When a sheet of SrFI (space group P4/nmm) (2 layers) is calculated with PBE+D3, the ionization potential is 6.69 eV.

We ran r2SCAN on a (001)-oriented surface of NaCl-type lithium hydride (4.0 Å thick) and found that its distance between the film's outermost nuclei is 2.005 Å.